Simulation summary

With r²SCAN+rVV10, we obtain for Ba₂SnSbAs in P2₁/m, monoclinic a 46 component of the elastic stiffness tensor in Voigt notation of -4.2 GPa.
With DFT (r2SCAN), we obtain for NbPd₆Sn in P4/mmm, tetragonal a K0 of 184 GPa.
With DFT (r2SCAN), we obtain for ordered Hf₀.₂Ti₀.₈Mn in P4/mmm, tetragonal (remark: metallic, and in good metals electrons carry most of the heat) a B/G ratio of 1.58, a speed of sound (longitudinal) of 4.46 km s⁻¹, a transverse wave speed cT of 2.61 km s⁻¹, an average speed of sound of 2.89 km s⁻¹, a Debye temperature TD of 349 K and a minimal lattice thermal conductivity (k_min) of 0.89 W/(m K).
With DFT (r2SCAN), we obtain for U₂Co₂Sn in P4/mbm, tetragonal an interband contribution to ε2 at 3 eV of 16 and an interband contribution to ε2 at 5 eV of 11.